Calculated properties

tetragonal TiGaAlGe (titanium gallium aluminum germanide) (space group #119) by r2SCAN → ρ 5.86 g cm⁻³, decomposition energy (negative if stable) 42 meV atom⁻¹, cohesive energy (E_coh) 4.12 eV per atom, electronic DOS g(EF) 0.25 per eV per atom
NaMo3S6 (space group P6322) by r2SCAN+rVV10 → ρ 4.26 g cm⁻³, decomposition energy (negative if stable) 52 meV atom⁻¹, cohesive energy (E_coh) 4.73 eV per atom, electronic DOS g(EF) 0.62 per eV per atom
monoclinic Na2Li3Mn3O8 (sodium lithium manganese oxide) (space group #10) by r2SCAN+U → computed direct band gap 1.67 eV
monoclinic Ni4MnO5 (nickel manganese oxide) (space group #15) by r2SCAN+U → net magnetization 0.00 μB/atom
hexagonal Pd6Al2Ge (palladium aluminum germanide) (space group #189) by r2SCAN → compression modulus 164 GPa
InSeCl (space group R3m) by HSE06 → computed direct band gap 2.51 eV
cubic BMn2S4 (space group #227) by PBE → net magnetization 0.60 μB/atom
monoclinic PbMnI4 (lead manganese iodide) (space group #10) by r2SCAN+rVV10 → formation energy -0.75 eV per atom
tetragonal BeN2Si (space group #115) by r2SCAN → formation energy -1.39 eV per atom
Fe2VO4F2 (space group P21) by r2SCAN+U → ρ 4.58 g cm⁻³
rhombohedral NiMn2WO6 (nickel manganese tungsten oxide) (space group #146) by r2SCAN+U → ρ 6.67 g cm⁻³, decomposition energy (negative if stable) 40 meV atom⁻¹
tetragonal YFe2Ge2 (yttrium iron germanide) (space group #139) by r2SCAN → formation energy -0.47 eV per atom